Calculated properties

PBE+D3(BJ) predicts that CuGaSSe [Aem2] (remark: doubtful: it includes the strain energy of another functional's geometry) has a heat of formation of -0.5 eV/atom.

PBE gives Ru5Rh [P-3m1] ((0001) biaxial strain, ε = -1.2%) a cell length a of 2.690 angstrom, a unit-cell edge length c of 25.98 angstrom, a density ρ of 12.40 g cm⁻³, an average nearest-neighbor distance ⟨dNN⟩ of 2.646 angstrom, a minimum distance from Rh to its nearest neighbors of 2.690 angstrom and a maximum first-shell Rh–neighbour separation r_max of 2.705 angstrom.